Simulation summary

* F-terminated amorphous Al₂O₃ (7.2 F nm⁻²), MoO2Cl2 adsorbed on a full inhibitor layer of aniline (bound by aniline → aniline*; 0.9 per nm²), 1.11 nm² supercell, gas pressure 10 Pa: transition-state theory on HSE06-D3(BJ)//r²SCAN+rVV10 (remark: not checked against measurements; one patch of a glass that a learned potential made; the slab has a lower form; with estimated vibrations) log10 of the equilibrium fractional coverage of the molecular (non-dissociated) precursor state at 400 °C, ignoring its reactions -5.4
* methylated amorphous SiO2 (a model of SiOCH), with 2.8 Si-CH3 and 1.4 OH per nm², RuO4 adsorbed on a full inhibitor layer of methanesulfonic acid (bound by MeSO3H + OH* → CH3SO3* + H2O; 0.7 per nm²), 1.45 nm² cell, gas at 10 Pa: transition-state theory on optB88-vdW//r²SCAN+rVV10 (remark: not checked against measurements; one patch of a glass that a learned potential made; the slab may have a lower form; with estimated vibrations) log10 of the equilibrium fractional coverage of the molecular (non-dissociated) precursor state at 250 °C, ignoring its reactions -6.4
* amorphous Si₃N₄, surface groups: 4.3 NH₂/nm² + 4.3 NH/nm², tetrakis(ethylmethylamido)hafnium adsorbed on a full inhibitor layer of butanal (bound by butanal → C4H8O*; 0.9 per nm²), 1.16 nm² supercell, gas pressure 10 Pa: transition-state theory on rev-vdW-DF2//r²SCAN+rVV10 (remark: not checked against measurements; crowded by its periodic images; one patch of a glass that a learned potential made; the slab has a lower form; with estimated vibrations) log10 of the equilibrium fractional coverage of the molecular (non-dissociated) precursor state at 250 °C, ignoring its reactions -6.1
* bare W(110), HfCl4 adsorbed on a full inhibitor layer of (dimethylamino)dimethyl(octyl)silane (bound by SiMe2(nOct)(NMe2) → SiC11H26N* + CH3*; 1.3 per nm²), 1.48 nm² cell, gas at 10 Pa: transition-state theory on optB88-vdW//r²SCAN+rVV10 (remark: not checked against measurements; it binds more strongly between the inhibitors; rates may be too high at low temperature; with estimated vibrations) log10 of the equilibrium fractional coverage of the molecular (non-dissociated) precursor state at 250 °C, ignoring its reactions -6.2